- the reaction CH3CH2CH2C* → CH3CH2CHC* + H* on Al/Sc-terminated Al3Sc(111): optB88-vdW//rev-vdW-DF2 (remark: the same calculation in rev-vdW-DF2 missed its lab check) activation barrier from the adsorbed reactant 0.57 eV
- fragmentation CH$_{3}$NH(a) → CH$_{3}$(a) + NH(a) on (210)-oriented TiSi with silicon termination (axis convention b < c < a): rev-vdW-DF2 (remark: this method missed its lab check) activation barrier from the adsorbed reactant 1.34 eV
- elementary step cyclo[C(CH$_{2}$CH$_{2}$)CHCHCHCHCH]* → cyclo[C(CHCH$_{2}$)CHCHCHCHCH]* + H* on the Ru(10$\bar{1}$5) surface: RPBE//rev-vdW-DF2 activation barrier from the adsorbed reactant 0.55 eV
- the reaction CHNH2* → NH2* + CH* on Si-terminated CoSi2(111): RPBE//rev-vdW-DF2 activation barrier from the adsorbed reactant 0.83 eV
- the reaction Mo((CH3)3CN)2(N(CH3)2)2* → Mo((CH3)3CN)2(N(CH3)2)* + N(CH3)2* on Mo(110) precovered with 4.6 H per nm², 1.75 nm² cell: rev-vdW-DF2 (remark: this method missed its lab check on clean surfaces' barriers) activation barrier from the adsorbed reactant 0.69 eV, energy of the transition state relative to the gas-phase reactant -3.91 eV, energy of the transition state less that on the clean surface, both relative to the gas 0.05 eV
- reaction Hf(N(CH3)2)2(NH3)* → Hf(N(CH3)2)(NH3)* + N(CH3)2* on Hf/N-terminated HfN(100): rev-vdW-DF2 (remark: this method missed its lab check; the program warned about an electronic state) activation barrier from the adsorbed reactant 1.40 eV
- reaction Ir(EtCp)(cod)* → Ir(cod)* + (EtCp)* on Ir(111), cod: 1,5-cyclooctadiene: r²SCAN+rVV10//rev-vdW-DF2 (remark: the same calculation in rev-vdW-DF2 missed its lab check; the saddle is mainly another motion than the bond's breaking) activation barrier from the adsorbed reactant 0.89 eV, energy of the transition state relative to the gas-phase reactant -0.77 eV
- dissociation of adsorbed Al(N(CH$_{3}$)$_{3}$) into Al* and N(CH$_{3}$)$_{3}$* on Rh(111): rev-vdW-DF2 (remark: this method missed its lab check) activation barrier from the adsorbed reactant 1.11 eV
- reaction Cu(hfac)(cod)* → Cu(CF3C(O)CC(CF3)O)(cod)* + H* on Cu(111), cod: 1,5-cyclooctadiene, hfac: hexafluoroacetylacetonate: optB88-vdW//rev-vdW-DF2 (remark: the same calculation in rev-vdW-DF2 missed its lab check; only an estimate, as no saddle converged) activation barrier from the adsorbed reactant 1.31 eV, energy of the transition state relative to the gas-phase reactant -0.04 eV
- reaction AlI* → Al* + I* on Al-terminated γ-TiAl(110): RPBE//rev-vdW-DF2 (remark: may include the slab's own magnetism; the top lies below the separated reactants or products) activation barrier from the adsorbed reactant 0.83 eV, energy of the transition state relative to the gas-phase reactant -1.28 eV
- the reaction BN* → B* + N* on Al-terminated Al3Ti(110): rev-vdW-DF2 (remark: this method missed its lab check) activation barrier from the adsorbed reactant 1.18 eV
- SiHCl* dissociation to SiCl* + H* on Si-terminated PtSi(011) (cell axes ordered b < a < c): r²SCAN+rVV10//rev-vdW-DF2 (remark: the same calculation in rev-vdW-DF2 missed its lab check) activation barrier from the adsorbed reactant 0.41 eV
- loss of one H atom from adsorbed SiH$_{3}$Cl to the surface, forming SiH$_{2}$Cl* and H*, on Si-terminated NiSi$_{2}$(111): RPBE//rev-vdW-DF2 (remark: the reactant is unbound in this method, so this means little) activation barrier from the adsorbed reactant 0.62 eV
- loss of one F atom from adsorbed SiF$_{4}$ to the surface, forming SiF$_{3}$* and F*, on Si-terminated TaSi$_{2}$(10$\bar{1}$2): optB88-vdW//rev-vdW-DF2 (remark: the same calculation in rev-vdW-DF2 missed its lab check) activation barrier from the adsorbed reactant 0.63 eV, energy of the transition state relative to the gas-phase reactant 0.33 eV
- the reaction CH3NH* → CH2NH* + H* on Al/Co-terminated CoAl(110): rev-vdW-DF2 (remark: this method missed its lab check) activation barrier from the adsorbed reactant 0.45 eV
- *CH$_{3}$C(CH$_{2}$)NC(CH$_{3}$)N → *CH$_{3}$C(CH)NC(CH$_{3}$)N + *H on the Al/Ni-terminated NiAl(110) facet: optB88-vdW//rev-vdW-DF2 (remark: the same calculation in rev-vdW-DF2 missed its lab check) activation barrier from the adsorbed reactant 0.84 eV
- surface reaction N(CH$_{3}$)$_{2}$(ads) → CH$_{3}$NCH$_{2}$(ads) + H(ads) on ScSi(010) with mixed Sc/Si termination (c < a < b): r²SCAN+rVV10//rev-vdW-DF2 (remark: the same calculation in rev-vdW-DF2 missed its lab check) activation barrier from the adsorbed reactant 1.07 eV
- W(C$_{2}$H$_{4}$)Cl$_{4}$* → WCl$_{4}$* + C$_{2}$H$_{4}$* on W(110): rev-vdW-DF2 (remark: this method missed its lab check) activation barrier from the adsorbed reactant 0.63 eV
- CH$_{2}$NC(CH$_{3}$)NCH(ads) → CH$_{2}$NC(CH$_{3}$)NC(ads) + H(ads) on Ni-terminated δ-Ni$_{2}$Si(100) (axes b < a < c): optB88-vdW//rev-vdW-DF2 (remark: the same calculation in rev-vdW-DF2 missed its lab check) activation barrier from the adsorbed reactant 0.71 eV
- reaction Al(CH3)(Cp)* → Al(CH3)* + (Cp)* on Al/Rh-terminated RhAl(110): rev-vdW-DF2 (remark: this method missed its lab check) activation barrier from the adsorbed reactant 0.27 eV
- *SiHN(C(CH$_{3}$)(NCH$_{3}$))(CH$_{3}$) → *Me-amd + *SiH on RuSi(110) (CsCl type, Ru/Si-term.), Me-amd: N,N'-dimethylacetamidinate: optB88-vdW//rev-vdW-DF2 (remark: the same calculation in rev-vdW-DF2 missed its lab check) activation barrier from the adsorbed reactant 0.55 eV
- loss of one O atom from adsorbed CH$_{3}$CCC(CH$_{3}$)O to the surface, forming CH$_{3}$CCCCH$_{3}$* and O*, on Al-terminated RuAl(100): RPBE//rev-vdW-DF2 activation barrier from the adsorbed reactant 1.37 eV, energy of the transition state relative to the gas-phase reactant -0.53 eV
- the reaction SiHOCH(CH3)2* → CH3CH(CH3)O* + SiH* on Si-terminated C54-TiSi2(111): rev-vdW-DF2 (remark: this method missed its lab check) activation barrier from the adsorbed reactant 0.56 eV
- elementary step CH$_{3}$CHCH* → CH$_{3}$CCH* + H* on Si-terminated MoSi$_{2}$(10$\bar{1}$1) (hexagonal phase): optB88-vdW//rev-vdW-DF2 (remark: the same calculation in rev-vdW-DF2 missed its lab check) activation barrier from the adsorbed reactant 0.80 eV